When rocksalt TiC is calculated with DFT-PBE, the mean density of states in a window of roughly ±0.2 eV centred on E_F is 0.145 states/eV per atom, the G_Hill is 179.4 GPa, the modulus of elasticity (Hill average) is 435.6 GPa, the C11 is 515.0 GPa, the C12 is 123.2 GPa and the C44 is 169.2 GPa. When it is measured, the shear modulus is 193.1 GPa, the Young's modulus is 430 GPa (298 K), the C11 is 512 GPa (single crystal), the C12 is 113 GPa (cubic, single crystal, 298 K) and the C44 is 177 GPa (single crystal).
We ran PBE+D3(BJ) on MoSi2-type Au2Al (-3% uniaxial deformation along [001]) and found that its mean density of states in a window of roughly ±0.2 eV centred on E_F is 0.249 states/eV per atom, its average Fermi velocity is 11.28 10⁵ m/s, its strain-induced change in total energy is 5.161 meV atom⁻¹ and its stress along the uniaxial loading direction (positive for tension) is -2.925 GPa.
We ran PBE+D3 on ordered Sb0.5P0.5AsAl in I-4m2 (pressurized to 2 GPa) and found that its mean density of states in a window of roughly ±0.2 eV centred on E_F is 0.345 states/eV per atom.
We ran revPBE on Li2AuSb in F-43m (+2.4% uniaxial strain along [111], other dimensions held) and found that its mean density of states in a window of roughly ±0.2 eV centred on E_F is 0.078 states/eV per atom.
We ran DFT-PBEsol on rocksalt NbC and found that its mean density of states in a window of roughly ±0.2 eV centred on E_F is 0.361 states/eV per atom and its average Fermi velocity is 8.204 10⁵ m/s.
When Mo2Re2ZnAl in Cm ((100) plane strained biaxially by +2.4%) is calculated with DFT-PBE, the mean density of states in a window of roughly ±0.2 eV centred on E_F is 0.601 states/eV per atom, the strain-induced change in total energy is 16.12 meV atom⁻¹ and the mean in-plane stress (negative in compression) is 6.915 GPa.
When WSi in P-6m2 is calculated with DFT (LDA), the mean density of states in a window of roughly ±0.2 eV centred on E_F is 0.332 states/eV per atom, the average Fermi velocity is 4.883 10⁵ m/s, the direction-averaged ω_p is 3.832 eV, the ω_p (basal plane) is 3.504 eV, the c-axis Drude plasma frequency is 4.415 eV and the direction-averaged ρλ is 17.66 10⁻¹⁶ Ω m².
When A15 Nb3Ga in Pm-3n is calculated with DFT-r2SCAN, the mean density of states in a window of roughly ±0.2 eV centred on E_F is 1.418 states/eV per atom.
When CsWN2F in P4/mmm is calculated with DFT (LDA), the mean density of states in a window of roughly ±0.2 eV centred on E_F is 0.393 states/eV per atom.
When ordered Zr0.5Ti0.5Si2 in F222 ([100], [010] shear strain component = +1.5%) is calculated with DFT-PBEsol, the mean density of states in a window of roughly ±0.2 eV centred on E_F is 0.350 states/eV per atom, the strain-induced change in total energy is 1.097 meV atom⁻¹ and the shearing stress is 1.561 GPa.
When L12 AlFe3 in Pm-3m is calculated with DFT-PBEsol, the mean density of states in a window of roughly ±0.2 eV centred on E_F is 0.614 states/eV per atom, the average Fermi velocity is 2.818 10⁵ m/s, the degree of spin polarisation around E_F is -13.09 % and the maximum atom-resolved spin moment is 2.276 μ_B. In the lab, AlFe3 (Fm-3m) shows an ordered moment of 2.2 μB (for Fe, Fe_I site with eight Fe neighbours, ordered compound).
When TaVCN in R3m is calculated with DFT-PBEsol, the mean density of states in a window of roughly ±0.2 eV centred on E_F is 0.426 states/eV per atom and the average Fermi velocity is 4.675 10⁵ m/s.
We ran optB88-vdW on CsCl-type ScAl and found that its mean density of states in a window of roughly ±0.2 eV centred on E_F is 0.423 states/eV per atom and its average Fermi velocity is 4.383 10⁵ m/s.
When Ga5NSb4 in P4/mmm is calculated with PBE+D3 (remark: doubtful), the mean density of states in a window of roughly ±0.2 eV centred on E_F is 0.443 states/eV per atom.
When LiZnSb in P4/nmm ((100) plane strained biaxially by +1.5%) is calculated with rev-vdW-DF2 (remark: doubtful), the mean density of states in a window of roughly ±0.2 eV centred on E_F is 0.082 states/eV per atom.
We ran DFT-PBEsol on TiMo2 in I4/mmm and found that its mean density of states in a window of roughly ±0.2 eV centred on E_F is 0.767 states/eV per atom, its average Fermi velocity is 4.996 10⁵ m/s, its direction-averaged ω_p is 6.367 eV, its ω_p (basal plane) is 7.090 eV, its c-axis Drude plasma frequency is 4.588 eV and its direction-averaged ρλ is 7.424 10⁻¹⁶ Ω m².